crystal & symmetry & system & functional & result & measured \\
\hline
CrFe$_{3}$S$_{4}$ & #215 & - & PBEsol & net magnetic moment 0.2 μB/atom & - \\
Cu$_{2}$MoCl$_{6}$ & #148 & -0.75% isotropic strain within the (0001) plane & HSE06+D3(BJ) & largest spin moment on one atom 1.781 μB & - \\
silver aluminium diselenide & #115 & -1.5% isotropic strain within the (001) plane & r2SCAN & onset of strong absorption (10 per μm) 3.313 eV; reflectance at 589 nm 21.15 %; refractive index at 589 nm 2.696; extinction coefficient at 589 nm 0.125; refractive index at 193 nm 2.369; extinction coefficient at 193 nm 1.823 & unstrained AgAlSe2 (chalcopyrite, I-42d): refractive index 2.47 \\
Ti$_{2}$NbTe$_{4}$ & #12 & +1.5% isotropic strain within the (001) plane & r2SCAN & net magnetic moment 0.4 μB/atom & - \\